Calculated properties

DFT (r2SCAN) run on Ni2In3 in P-3m1, #164 finished: incompressibility = 110 GPa